Simulation summary

Formula  Case  Theory  Remark  Be 1s core-level binding energy shift relative to substitutional Be on the Ga site in charge state -1 [eV]
GaN  Mg on the Ga site neighboring an interstitial Be atom, charge +1, atom: Be with 3 N at 1.66 to 1.71 Å, 1 Mg at 2.26 Å and 4 Ga at 2.26 to 2.60 Å, part of the defect  r²SCAN ΔSCF  such values missed their lab check, which had only other elements  2.13